Computed values

compound	symmetry	case	method	remark	net spin moment [μB per atom]
Fe₈CuNi₃	P3̄m1	-	DFT-PBEsol	-	1.79
MnFePtPd	Pmmm	-	DFT-PBE	not the ground state	1.88
Fe₂MnPt₃Ni₂	Pmmm	-	rVV10	not the ground state	1.39
PdCo3	P-6m2	-	DFT-PBEsol	-	1.36
Ba₃Cr₂TeO₉	P6₃mc	-	PBE+U	-	0.00
Ba2Mn2OSe2F2	I4/mmm	spins alternating (101) planes	DFT-PBEsol	-	0.00
PdCo₅	P6̄m2	-	DFT-PBEsol	-	1.44
CoZnTe₂	P3m1	-	DFT-PBEsol	-	0.50
Fe₃NiAsP	Pmc2₁	-	DFT-PBE	-	0.64
Mn₂PBr	Cm	+1% uniaxial strain along [100]	DFT-PBEsol	-	0.00
MnFe₇	P2/m	+1% biaxial strain in the (001) plane	DFT-PBE	-	2.03
VSnS₄	P3m1	-	r2SCAN+rVV10	-	0.17